Computed values

According to PBE+D3, the θ-Al$_2$O$_3$ (100) surface (d$_{slab}$ = 17.2 Å) has a calculated direct gap E$_g$,dir of 4.534 eV. Measurements on bulk Al2O3 (hR10, R-3c) find a band gap of 8.7 eV (ceramic, >99% purity).
At the DFT-PBEsol level, Na$_3$I$_2$Cl (C2/c) shows a ΔH$_{mix}$ relative to NaCl (Fm$\bar{3}$m) and NaI (Fm$\bar{3}$m) of 28.48 meV per atom.
According to DFT-r2SCAN, neutral $\mathrm{Ti_{Pt}}$ (site 3 of 7) in TiPt$_7$Si$_8$ (Pm) (simulation box of 32 atoms) has an average displacement of first-nearest-neighbor atoms away from the defect site of 0.002 Å and a largest atomic shift in the host crystal of 0.127 Å.
According to DFT-PBE, a sheet of TaWS4 (Cm) (1 layer) has an electron affinity χ of 5.59 eV.
According to DFT (LDA), the (110) surface of Co2PdNi2 (I4mm) (3.5 Å film) has an E$_{vac}$ − E$_F$ of 5.26 eV.
At the DFT-PBEsol level, the ThCr2Si2-type BaCu$_2$S$_2$ (100) surface (d$_{slab}$ = 7.7 Å) shows a surface energy per unit area of 0.73 J/m².
According to PET-OMat-S+D3(BJ) (machine-learned potential), the cubic HgTe (110) surface (F$\bar{4}$3m) (d$_{slab}$ = 4.6 Å) has a surface energy per unit area of 0.23 J/m².
At the PET-MAD-S 1.6 (machine-learned potential) level, BN (P$\bar{6}$m2) (remark: doubtful: it includes the strain energy of another functional's geometry) shows an enthalpy of formation of -1.41 eV per atom. In experiments on BN (hexagonal, P63/mmc), the formation enthalpy is -60.7 kcal/mol, or -1.32 eV/atom (298 K, combustion calorimetry).
According to DFT-PBEsol, Ti2NF2Br (Pmmm) has an enthalpy of formation of -2.26 eV per atom.
According to DFT-PBEsol, the (100) surface of PtPdSi2 (Pmn21) (7.1 Å film) has a mean nearest-neighbor separation of 2.377 Å, a height difference between the highest and lowest nuclei in the film of 5.296 Å and a smallest interatomic separation of 2.343 Å.
According to PET-OMat-S (machine-learned potential), the CdMn$_3$Te$_4$ (10$\bar{1}$0) surface (P$\bar{3}$m1) (d$_{slab}$ = 3.7 Å) (remark: not the ground state) has a surface energy per unit area of 0.35 J/m².
According to PBE+D3(BJ), a 2D sheet of InGaS$_2$ (R3m) (2 monolayers) has a mean nearest-neighbor separation of 2.443 Å, a thickness t measured between outermost atomic centres of 12.86 Å and a mean interlayer spacing ⟨d⟩ of 7.916 Å.